Calculated properties

crystal & method & remark & result \\
\hline
elementary step Al(CH$_3$CH(CH$_2$)CH$_3$)3* + ScCl$_3$* → Al(CH$_3$CH(CH$_2$)CH$_3$)3Cl* + ScCl$_2$* on Al$_3$Sc(111) with mixed Al/Sc termination & harmonic transition-state theory on optB88-vdW//rev-vdW-DF2 & the same calculation in rev-vdW-DF2 missed its lab check on barriers; only an estimate, as no saddle converged & log10 of the site-normalized forward rate constant in s⁻¹ at unit coverages, 200 °C 0.8; log10 of the site-normalized forward rate constant in s⁻¹ at unit coverages, 300 °C 2.8; log10 of the site-normalized forward rate constant in s⁻¹ at unit coverages, 400 °C 4.2; base-10 logarithm of the per-site reverse rate constant in s⁻¹ at 300 °C and unit coverages 11.6 \\
reaction Mo((CH3)3CN)(N(CH3)2)* → Mo((CH3)3CN)* + N(CH3)2* on Si-terminated Mo5Si3(110) & harmonic transition-state theory on rev-vdW-DF2 & this method missed its lab check on barriers; a ligand is bound by another atom than usual; the barrier may be too low, as DFT didn't follow the whole path & log10 of the forward rate constant in s⁻¹ at 200 °C 3.8; log10 of the forward rate constant in s⁻¹ at 300 °C 5.6; log10 of the forward rate constant in s⁻¹ at 400 °C 6.9 \\